Calculated properties

| Crystal | Space group | Functional | Remark | Formation energy per atom [eV atom⁻¹] |
|---|---|---|---|---|
| ScPdAg | Cmcm | LDA | doubtful: it includes the strain energy of another functional's geometry | -0.61 |
| TiRhZn | Cmcm | PBEsol | - | -0.56 |
| Al4Te3SSe2 | Cm | PET-MAD-S 1.6 (machine-learned potential) | - | -0.78 |
| Hf3Sb | I-4 | PET-OMat-S (machine-learned potential) | - | -0.36 |
| CaZnP | C2/m | HSE06 | doubtful: it includes the strain energy of another functional's geometry | -0.82 |
| PbSnS2 | C2/m | MACE-MPA-0 (machine-learned potential) | - | -0.47 |
| Sc4MnCrCo6 | C2/m | r2SCAN | doubtful: it includes the strain energy of another functional's geometry | -0.17 |
| Ca12SnSi3O4 | Im-3m | MACE-MPA-0 (machine-learned potential) | - | -1.57 |
| Sc2PBi | R-3m | r2SCAN | - | -1.24 |
| Mg2ZrTi | P4mm | PET-OMAD-S (machine-learned potential) | - | 0.03 |
| Ba2PbNb2O8 | R-3m | LDA | doubtful: it includes the strain energy of another functional's geometry | -2.82 |
| Sc2HfZr3Al6 | Imm2 | HSE06 | doubtful: it includes the strain energy of another functional's geometry | -0.46 |